Calculated properties

* L-Mg<sub>2</sub>NF: GW (G₀W₀@r²SCAN) theoretical band gap 4.64 eV
* Cs<sub>2</sub>AgTaS<sub>4</sub> [Fddd, no. 70]: HSE06 theoretical band gap 3.50 eV